DFT results

HSE06 on r²SCAN geometries gives an In atom (bonded to 5 O and 1 H; to 6 O without the defect; 2.07 Å from the defect) at an O vacancy holding one H (charge -1; as H on metal; the missing O was bonded to 3 In; nearest metals In at 2.1 Å, In at 2.2 Å, In at 2.3 Å, Zn at 3.1 Å and Zn at 3.2 Å) in indium zinc oxide (amorphous, 1 In per 1 Zn) (remark: such values missed their lab check, which had only other elements; a learned potential made the glass; it may ionize in a larger cell; metals trap two of the electrons, and in HSE06 such forms are almost never as stable as charge +1; the sign means little, as η is near 1) a ¹¹⁵In NQCC (C_Q) of -131 MHz.

r²SCAN with semicore states predicts that an In atom (bonded to 6 O at 2.20 to 2.34 Å) in a-InGaZnO (In:Ga:Zn = 2:3:1) (defect-free, quenched sample 7) (remark: such values missed their lab check, which had only other elements; a learned potential made the glass; the sign means little, as η is near 1) has a ¹¹⁵In NQCC (C_Q) of -169 MHz.

LAK on r²SCAN geometries predicts that an In atom (bonded to 6 O; 3.46 Å from the defect) at interstitial H (charge -1; as a hydroxyl; nearest metals Ga at 2.3 Å, Ga at 2.5 Å, Ga at 2.5 Å, Ga at 2.9 Å and In at 3.3 Å) in amorphous In-Ga-Zn oxide (In:Ga:Zn = 1:4:1) (remark: such values missed their lab check, which had only other elements; a learned potential made the glass; metals trap two of the electrons, and in HSE06 such forms are almost never as stable as charge +1; includes a lasting rearrangement of the glass) has a ¹¹⁵In NQCC (C_Q) of 108 MHz.

LAK on r²SCAN geometries gives an In atom (bonded to 6 O; to 5 O without the defect; 2.54 Å from the defect) at interstitial H (charge -1; as a hydroxyl; nearest metals In at 2.4 Å, In at 2.5 Å, In at 2.7 Å, In at 2.9 Å and In at 2.9 Å) in amorphous In2O3 (remark: such values missed their lab check, which had only other elements; a learned potential made the glass; it may ionize in a larger cell; metals trap two of the electrons, and in HSE06 such forms are almost never as stable as charge +1; includes a lasting rearrangement of the glass) a ¹¹⁵In NQCC (C_Q) of 269 MHz.